Calculated properties

At the harmonic transition-state theory on optB88-vdW//rev-vdW-DF2 level, the loss of one I atom from adsorbed SiClI3 to the Co/Si-terminated CoSi(100) surface, leaving SiClI2* and I* (remark: the same calculation in rev-vdW-DF2 missed its lab check on barriers) shows a base-10 logarithm of the per-site reverse rate constant in s⁻¹ at 300 °C and unit coverages of 7.0 and a reactive sticking coefficient at 300 °C (log10) of 0.0.
At the ωB97M-V//ωB97X-D3(BJ) level, the gas-phase dissociation ZrCl(NH2)2⁻ → ZrCl(NH2)⁻ + NH2 (remark: not checked against measurements) shows a D(0 K) of 4.03 eV.
At the r²SCAN level, a tungsten interstitial in W [Im-3m, cubic] (near-⟨1-22⟩ W-W split interstitial on the W site) (remark: not checked against measurements) shows a formation energy of 10.71 eV.
At the HSE06 (partly with r2SCAN force constants) + T-matrix and Boltzmann transport level, a boron-on-aluminum substitution in wurtzite AlN [P6_3mc, hexagonal] (neutral, defect concentration 1 × 10²⁰ cm⁻³) (remark: the same calculation in r2SCAN missed its lab check) shows an average rate of phonon scattering by defects at 2 THz of 0.076 ns⁻¹, an average rate of phonon scattering by defects at 3 THz of 0.44 ns⁻¹, an average rate of phonon scattering by defects at 4 THz of 1.6 ns⁻¹, an average rate of phonon scattering by defects at 6 THz of 9.6 ns⁻¹, an average rate of phonon scattering by defects at 8 THz of 53 ns⁻¹ and an average rate of phonon scattering by defects at 12 THz of 110 ns⁻¹.
According to ωB97M-V//ωB97X-D3(BJ), gaseous AlMe2(NSi2H6) (name: (disilylamido)dimethylaluminium) has an energy of the optimised cation relative to the vertically ionised molecule of -0.71 eV.
At the r2SCAN on HSE06 geometries level, a complex of the zinc vacancy and a gallium-on-zinc substitution in wurtzite ZnO [P6_3mc, hexagonal] (charge +1, spin 1, about Cs symmetry, nucleus: Zn with 4 O at 1.93 to 2.01 Å, 2.01 Å from the atom with the most spin, mean of 2 alike) (remark: the isotropic part lacks core polarization) shows a ⁶⁷Zn isotropic hyperfine interaction A_iso of -9.90 MHz and an axial component (A∥ − A_iso)/2 of the ⁶⁷Zn hyperfine tensor of 1.30 MHz.
At the ωB97M-V//ωB97X-D3(BJ) level, the gas-phase dissociation ZrCl3(StBu)⁺ → ZrCl3 + StBu⁺ (rearranged) (remark: not checked against measurements) shows a D(0 K) of 0.99 eV.
According to rev-vdW-DF2, Si-precovered Ru(0001) (11.8 Si per nm²) with adsorbed SiH3 (1.02 nm² of surface per periodic cell) (remark: the surface itself rearranges; the layer rearranges into a lower form than its reference) has a minimum Si(ads)-Si(surf) bond distance of 2.35 Å and a longest Si–H bond in the adsorbed species of 1.50 Å.
At the r2SCAN on r2SCAN+rVV10 geometries level, a surface In atom (bonded to 3 O, and to Ru of the adsorbate; 0.7 Å below the adsorbate-free surface's top heavy atom) beside intact adsorbed RuCp2 on clean amorphous InGaZnO4 (coverage 0.86 × 10¹⁴ cm⁻²) (remark: one small patch, and a learned potential made the glass; a bond of the surface opens) shows a Q_Bader of In (ground state) of 1.67 e and a Q_Bader of In (final state, incl. core-hole charge) of 1.98 e.
According to harmonic transition-state theory on rev-vdW-DF2, the reaction Me-amd* + N2H4* → HMe-amd* + NH2NH* on Cu(111) (HMe-amd: N,N'-dimethylacetamidine, Me-amd: N,N'-dimethylacetamidinate) (remark: this method missed its lab check on barriers) has a log10 of the site-normalized forward rate constant in s⁻¹ at unit coverages, 200 °C of 7.5, a log10 of the site-normalized forward rate constant in s⁻¹ at unit coverages, 300 °C of 8.1, a log10 of the site-normalized forward rate constant in s⁻¹ at unit coverages, 400 °C of 8.5 and a base-10 logarithm of the per-site reverse rate constant in s⁻¹ at 300 °C and unit coverages of 9.6.
At the GGA-PBEsol level, the band of the antisymmetric Hf-O stretch of OH bonded to Hf (one mode per cell) at the reacting site before the step Hf-O-H* + SiH3(NiPr2) → Hf-O-SiH3* + HNiPr2 (earlier: HfCl4 binds at O-H and loses Cl as HCl, then H2O replaces the grafted group's Cl with OH, releasing HCl (three times)) on α-cristobalite SiO2(101) with 4.9 single silanols per nm² (1.6 nm² cell) (remark: such values missed their lab check in r2SCAN+rVV10; less sure, as it couples to atoms that were held) shows a wave number (harmonic) of 530 cm^-1.
At the r2SCAN+rVV10//rev-vdW-DF2 level, the reaction Mo(CH2CHCHCH2)* → Mo(CH2CHCCH2)* + H* on Mo(110) (remark: the same calculation in rev-vdW-DF2 missed its lab check) shows a reaction barrier measured from the adsorbed reactant of 0.96 eV.